First-principles data

ωB97M-V//ωB97X-D3(BJ) run on exchange reaction AlH(CH₃)₂(g) + SiH₂I₂(g) → AlH(CH₃)I(g) + SiH₂ICH₃(g) (remark: not checked against measurements) finished: reaction enthalpy ΔHr (298 K) = -85.8 kJ/mol, Gibbs free energy of the products relative to the reactants at 100 °C and 1 bar = -87.6 kJ/mol, Gibbs free energy of the products relative to the reactants at 200 °C and 1 bar = -88.6 kJ/mol, Gibbs free energy of the products relative to the reactants at 300 °C and 1 bar = -89.6 kJ/mol, Gibbs free energy of the products relative to the reactants at 400 °C and 1 bar = -90.7 kJ/mol
ωB97M-V//PBE0-D3(BJ) run on gas-phase reaction SiH3(NEt2) + H2O → SiH2(NEt2)(OH) + H2 finished: ΔrH(298 K) = -97.8 kJ/mol, free energy change ΔG for the reaction at 298 K, 1 bar = -88 kJ/mol, free energy change ΔG for the reaction at 500 K, 1 bar = -81 kJ/mol, free energy change ΔG for the reaction at 700 K, 1 bar = -76 kJ/mol
rev-vdW-DF2//PBE0-D3(BJ) run on gas-phase reaction AlF → Al + F (remark: not checked against measurements) finished: heat of reaction, ΔH, at 298 K = 690.3 kJ/mol
ωB97M(2)//PBE0-D3(BJ) run on gas-phase reaction CoHCl → Co + HCl (remark: not checked against measurements) finished: ΔrH(298 K) = 187.3 kJ/mol
CCSD(T)//PBE0-D3(BJ) run on the gas-phase reaction RuH2(PF3)4 + NH3 → RuH(NH2)(PF3)4 + H2 (remark: not checked against measurements; a species has a lower, rearranged form) finished: ΔrH(298 K) = 193.0 kJ/mol
PBE0-D3(BJ) run on gas-phase reaction Ir(Me-amd)(CO)2 → Ir(CO)2 + Me-amd, Me-amd: N,N'-dimethylacetamidinate (remark: not checked against measurements; spin-orbit coupling is treated only roughly) finished: heat of reaction, ΔH, at 298 K = 411.2 kJ/mol, entropy of reaction at 298 K and 1 bar = 172 J/(mol K)
ωB97M(2)//PBE0-D3(BJ) run on gas-phase reaction Zn(OiPr)2 → Zn(OH)(OiPr) + propene (remark: not checked against measurements) finished: ΔrH(298 K) = 60.0 kJ/mol
r2SCAN+rVV10//PBE0-D3(BJ) run on gas-phase reaction cyclo[C(CH3)CH2CH2CHCHCH] → cyclo[C(CH3)CH2CHCHCHCH] + H finished: heat of reaction, ΔH, at 298 K = 284.3 kJ/mol
ωB97M-V//ωB97X-D3(BJ) run on gas-phase reaction Al(CH3)3 + SiCl(OSiH3)3 → Al(CH3)2Cl + Si(CH3)(OSiH3)3, second reactant: a molecular model of a chloride; surface modeled: silica (remark: not checked against measurements) finished: reaction enthalpy ΔHr (298 K) = -82.6 kJ/mol, Gibbs free energy of the products relative to the reactants at 100 °C and 1 bar = -75.1 kJ/mol, Gibbs free energy of the products relative to the reactants at 200 °C and 1 bar = -74.1 kJ/mol, Gibbs free energy of the products relative to the reactants at 300 °C and 1 bar = -73.3 kJ/mol, Gibbs free energy of the products relative to the reactants at 400 °C and 1 bar = -72.7 kJ/mol
r2SCAN-D4//ωB97X-D3(BJ) run on MoCl₄ + N₂H₄ → Mo(NH₂)₂Cl₄ (gas phase, oxidative addition) (remark: the same calculation in ωB97M-V missed its lab check on transition metals' reaction enthalpies; the path may end in a higher isomer of the product) finished: reaction enthalpy ΔHr (298 K) = -129.0 kJ/mol
PBE0-D3(BJ)//ωB97X-D3(BJ) run on the gas-phase reaction HfCpCl3 + HOSiH2OSiH2OH → Hf(OSiH2OSiH2OH)CpCl2 + HCl, second reactant: a molecular model of a pair of neighbouring silanols; surface modeled: silica (remark: not checked against measurements) finished: reaction enthalpy ΔHr (298 K) = -14.9 kJ/mol
r2SCAN-D4//ωB97X-D3(BJ) run on abstraction reaction WBr₅ + CH₃ → WBr₄ + CH₃Br in the gas phase (remark: the same calculation in ωB97M-V missed its lab check on transition metals' reaction enthalpies; strong spin-orbit coupling is left out) finished: reaction enthalpy ΔHr (298 K) = -87.0 kJ/mol
optB88-vdW//PBE0-D3(BJ) run on gas-phase reaction Ru(CO)4 → Ru(CO)3 + CO (remark: not checked against measurements) finished: heat of reaction, ΔH, at 298 K = 177.9 kJ/mol
CCSD(T)//PBE0-D3(BJ) run on gas-phase reaction SiH3(nPr) → SiH4 + propene (remark: not checked against measurements) finished: ΔrH(298 K) = 108.0 kJ/mol
r2SCAN-D4//ωB97X-D3(BJ) run on exchange reaction SiHCl₃(g) + SiH₃N(CH₃)₂(g) → SiCl₃N(CH₃)₂(g) + SiH₄(g) (remark: not checked against measurements) finished: reaction enthalpy ΔHr (298 K) = -32.3 kJ/mol
ωB97M-V//PBE0-D3(BJ) run on gas-phase reaction RuOF3 → RuOF2 + F (remark: not checked against measurements; a ground state's spin is unsure) finished: heat of reaction, ΔH, at 298 K = 285.4 kJ/mol
CCSD(T)//PBE0-D3(BJ) run on gas-phase reaction Al(dmap)Cl2 → Al(dmap)Cl + Cl, dmap: 1-dimethylamino-2-propoxide (remark: not checked against measurements) finished: heat of reaction, ΔH, at 298 K = 522.2 kJ/mol
CCSD(T)//PBE0-D3(BJ) run on gas-phase reaction SiH3N(C(CH3)(NCH(CH3)2))(CH(CH3)2) → HiPr-amd + SiH2, HiPr-amd: N,N'-diisopropylacetamidine (remark: not checked against measurements) finished: heat of reaction, ΔH, at 298 K = 267.2 kJ/mol
CCSD(T)//PBE0-D3(BJ) run on gas-phase reaction La(OEt)3 → La(OH)(OEt)2 + C2H4 (remark: not checked against measurements) finished: ΔrH(298 K) = 54.0 kJ/mol
CCSD(T)//ωB97X-D3(BJ) run on abstraction In(CH₃)₃(g) + H(g) → In(CH₂)(CH₃)₂(g) + H₂(g) finished: reaction enthalpy ΔHr (298 K) = -17.5 kJ/mol
r2SCAN-D4//ωB97X-D3(BJ) run on gas-phase abstraction Ir(acac)(CO)2 + Cl → Ir(CH3C(O)CHC(CH2)O)(CO)2 + HCl, acac: acetylacetonate (remark: the same calculation in ωB97M-V missed its lab check on transition metals' reaction enthalpies) finished: reaction enthalpy ΔHr (298 K) = -57.5 kJ/mol
ωB97M(2)//PBE0-D3(BJ) run on the gas-phase reaction Y(OtBu)3 + NH3 → Y(NH2)(OtBu)2 + tBuOH (remark: not checked against measurements) finished: ΔrH(298 K) = 84.2 kJ/mol
r2SCAN-D4//ωB97X-D3(BJ) run on exchange reaction MoCl₄(g) + SiH₂Cl₂(g) → MoHCl₃(g) + SiHCl₃(g) (remark: not checked against measurements) finished: reaction enthalpy ΔHr (298 K) = 17.5 kJ/mol
r2SCAN-D4//PBE0-D3(BJ) run on gas-phase reaction Bi(OiPr)3 + H2O → Bi(OH)(OiPr)2 + iPrOH (remark: not checked against measurements) finished: ΔrH(298 K) = 2.9 kJ/mol
ωB97M-V//ωB97X-D3(BJ) run on gas-phase reaction WCl5 + SiH3OSiOSiH3 → W(SiCl(OSiH3)2)Cl4, second reactant: a molecular model of a twofold Si, which is a silylene; surface modeled: silica (remark: not checked against measurements; the new group bends back onto the metal, which a surface may not allow; strong spin-orbit coupling is left out; the bond is only partly broken in the product) finished: reaction enthalpy ΔHr (298 K) = -182.8 kJ/mol, Gibbs free energy of the products relative to the reactants at 100 °C and 1 bar = -109.7 kJ/mol, Gibbs free energy of the products relative to the reactants at 200 °C and 1 bar = -90.1 kJ/mol, Gibbs free energy of the products relative to the reactants at 300 °C and 1 bar = -70.6 kJ/mol, Gibbs free energy of the products relative to the reactants at 400 °C and 1 bar = -51.2 kJ/mol
ωB97M-V//PBE0-D3(BJ) run on gas-phase reaction SnH3(OEt) → SnH4 + MeCHO (remark: not checked against measurements) finished: ΔrH(298 K) = 73.1 kJ/mol, free energy change ΔG for the reaction at 298 K, 1 bar = 31 kJ/mol, free energy change ΔG for the reaction at 500 K, 1 bar = 1 kJ/mol, free energy change ΔG for the reaction at 700 K, 1 bar = -29 kJ/mol
PBE0-D3(BJ) run on the gas-phase reaction B(OEt)3 + NH3 → B(NH2)(OEt)2 + EtOH (remark: not checked against measurements) finished: ΔrH(298 K) = 33.4 kJ/mol, entropy of reaction at 298 K and 1 bar = 40 J/(mol K)
PW6B95-D3(BJ)//ωB97X-D3(BJ) run on gas-phase ligand exchange WH2Cp2 + SiH2Cl2 → WHCp2Cl + SiH3Cl (remark: not checked against measurements) finished: reaction enthalpy ΔHr (298 K) = 24.2 kJ/mol
CCSD(T)//PBE0-D3(BJ) run on gas-phase reaction SiHMe(OEt)2 + HF → SiHF(OEt)2 + CH4 finished: ΔrH(298 K) = -155.2 kJ/mol
r2SCAN-D4//ωB97X-D3(BJ) run on the gas-phase reaction MoOF4 + cyclo[NHSiH2NHSiH2] → MoO(NHSiH2NHSiH2F)F3, second reactant: a molecular model of a silazane ring of two Si; surface modeled: silicon nitride (remark: not checked against measurements; the new group bends back onto the metal, which a surface may not allow; a structure keeps a stray imaginary mode) finished: reaction enthalpy ΔHr (298 K) = -160.2 kJ/mol
optB88-vdW//PBE0-D3(BJ) run on gas-phase reaction RuOF4 → RuOF3 + F (remark: not checked against measurements) finished: heat of reaction, ΔH, at 298 K = 348.5 kJ/mol
PBE0-D3(BJ) run on gas-phase reaction RuCp2 + H2O → RuCp(OH) + CpH (remark: not checked against measurements) finished: ΔrH(298 K) = 273.1 kJ/mol, entropy of reaction at 298 K and 1 bar = 68 J/(mol K)